Simulation summary

formula; theory; remark; harmonic Allen-Feldman heat conductivity at 300 K [W m-1 K-1]; D_th at 300 K [mm²/s]
S-Se-Ge glass (33 at.% Se and 31 at.% Ge, balance S); r2SCAN+rVV10; "a learned potential made the glass; this method failed its lab check; its conductivities tend to be low"; 0.162; 0.129
ITZO glass (Sn:In:Zn = 75:16:9); r2SCAN+rVV10; "a learned potential made the glass; this method failed its lab check; its conductivities tend to be low"; 0.818; 0.330
Al26.1Si10.9Sc6.5O28.3N28.3 glass; r2SCAN+rVV10; "a learned potential made the glass; this method failed its lab check; its conductivities tend to be low"; 1.31; 0.563
Se-Ge glass (7 at.% Ge, balance Se); r2SCAN+rVV10; "a learned potential made the glass; this method failed its lab check; its conductivities tend to be low"; 0.133; 0.105
Te-As-Ge glass (39 at.% As and 8 at.% Ge, balance Te); r2SCAN+rVV10; "a learned potential made the glass; this method failed its lab check; its conductivities tend to be low"; 0.133; 0.107
Al-Zr-O glass (cation ratio Al:Zr = 82:18); r2SCAN+rVV10; "a learned potential made the glass; this method failed its lab check; its conductivities tend to be low"; 1.35; 0.533
germanium tantalum oxide glass (Ge0.55Ta0.45O2.225); r2SCAN+rVV10; "a learned potential made the glass; this method failed its lab check; its conductivities tend to be low"; 0.619; 0.291
SiC8.091 glass (ρ = 3.115 g/cm³); r2SCAN+rVV10; "a learned potential made the glass; this method failed its lab check; its conductivities tend to be low"; 1.67; 0.788
Si0.125C0.787N0.088:H glass (20 at.% H, ρ = 2.733 g/cm³); r2SCAN+rVV10; "a learned potential made the glass; the glass is under strong stress; this method failed its lab check; its conductivities tend to be low"; 1.44; 0.701
zirconium titanium bismuth oxide glass (Zr0.5Ti0.33Bi0.17O1.915); r2SCAN+rVV10; "a learned potential made the glass; this method failed its lab check; its conductivities tend to be low"; 0.922; 0.372
tantalum magnesium oxide glass (Ta0.61Mg0.39O1.915); r2SCAN+rVV10; "a learned potential made the glass; this method failed its lab check; its conductivities tend to be low"; 0.784; 0.321
Se-As-Sb glass (11 at.% As and 10 at.% Sb, balance Se); r2SCAN+rVV10; "a learned potential made the glass; this method failed its lab check; its conductivities tend to be low"; 0.135; 0.104